First-principles data

r2SCAN gives a GdSi/InGaP2(001) Schottky contact an interface energy E_int of -0.62 J/m^2.